Computed values

| Formula | Case | Functional | Shortest Ta–O bond distance to the ligand's carboxyl O [angstrom] | Maximum Ta–O(carboxyl) bond distance [angstrom] | Length of the terminal Ta–oxo bond [angstrom] | min. bond length (Ta-OH) [angstrom] | Longest Ta–O(hydroxide) bond length [angstrom] |
|---|---|---|---|---|---|---|---|
| [TaO(C2O4)(OH)3]2- in aqueous media | distorted octahedral, singlet, ligand bound by 2 carboxyl O; ligand, in any protonation state: oxalate | B3LYP-D4/C-PCM with no outer waters | 2.177 | 2.301 | 1.788 | 1.992 | 1.999 |